formula & space group & theory & result \\
\hline
Bi1 K1 O4 Ra1 & I4mm, tetragonal & r2SCAN + spin-orbit coupling & valence-band spin splitting 86 meV; conduction-band spin splitting 6 meV; CB spin-splitting coefficient α 0.21 eV Å \\
B2 Co2 Sc1 & I4/mmm, tetragonal & r²SCAN & g(EF) 0.36 per eV per atom \\